Simulation summary

tetragonal AlB2N2P (No. 119), +3% [110] uniaxial strain by r2SCAN → strain-induced change in total energy 8.361 meV per atom, uniaxial stress σ (positive in tension) 9.910 GPa
monoclinic NaSr2AcTe2Se2 (No. 10), +1% [010] uniaxial strain by r2SCAN → strain-induced change in total energy 0.633 meV per atom, uniaxial stress σ (positive in tension) 0.599 GPa
rock-salt MgSe (Fm-3m), -1.5% uniaxial strain along [111] by SCAN+rVV10 → strain-induced change in total energy 1.754 meV per atom, uniaxial stress σ (positive in tension) -1.793 GPa
monoclinic ordered AuIn0.5Al0.5SSe (No. 5), (010) plane strained biaxially by -3% by PBEsol → strain-induced change in total energy 8.267 meV per atom, average in-plane normal stress (+ tensile, − compressive) -1.958 GPa
rhombohedral ordered Ga0.75Al0.25P0.25As0.75 (No. 160), (11-20) plane strained biaxially by -2.4% by r2SCAN+rVV10 → strain-induced change in total energy 13.91 meV per atom, average in-plane normal stress (+ tensile, − compressive) -4.321 GPa
orthorhombic ordered In0.5Al0.5N (No. 31), +0.8% [010] uniaxial strain by PBEsol → strain-induced change in total energy 0.548 meV per atom, uniaxial stress σ (positive in tension) 1.867 GPa
tetragonal Ba2SeH2 (No. 139), +1% biaxial strain parallel to (100), zero out-of-plane strain by r2SCAN → strain-induced change in total energy 1.360 meV per atom, average in-plane normal stress (+ tensile, − compressive) 0.877 GPa
tetragonal ordered Sc0.25Ga0.25Al0.5N (No. 111), -4.5% strain along [001], no Poisson relaxation by MACE-MPA-0 (machine-learned potential) → strain-induced change in total energy 19.23 meV per atom, uniaxial stress σ (positive in tension) -11.32 GPa
CaF2-type CoSi2, (001) plane strained biaxially by +2% by GFN1-xTB (tight binding) → strain-induced change in total energy 5.589 meV per atom, average in-plane normal stress (+ tensile, − compressive) 3.261 GPa
YScV2O8 (I-4), +0.75% biaxial strain in the (001) plane by PET-MAD-S 1.6 (machine-learned potential) → strain-induced change in total energy 1.123 meV per atom, average in-plane normal stress (+ tensile, − compressive) 2.130 GPa
orthorhombic SnPbGe2 (No. 26), (001) plane strained biaxially by -0.8% by HSE06 → strain-induced change in total energy 1.317 meV per atom, average in-plane normal stress (+ tensile, − compressive) -0.889 GPa
hexagonal CrRh2 (No. 194), (11-20) plane strained biaxially by +2% by SevenNet-l3i5 (machine-learned potential) → strain-induced change in total energy 9.664 meV per atom, average in-plane normal stress (+ tensile, − compressive) 5.834 GPa
baddeleyite-type HfO2, +2.25% shear deformation between [001] and [010] by r2SCAN → strain-induced change in total energy 1.841 meV per atom, shear stress τ 2.266 GPa
scheelite-type HfSiO4, (110) plane strained biaxially by +1.2% by OFR2 → strain-induced change in total energy 3.588 meV per atom, average in-plane normal stress (+ tensile, − compressive) 5.259 GPa
InBiO4 (P2/c), +3% biaxial strain in the (001) plane, other dimensions held by LDA → strain-induced change in total energy 21.41 meV per atom, average in-plane normal stress (+ tensile, − compressive) 8.256 GPa
monoclinic CuAlSTe (No. 9), (001) plane strained biaxially by +1% by r2SCAN → strain-induced change in total energy 1.110 meV per atom, average in-plane normal stress (+ tensile, − compressive) 0.783 GPa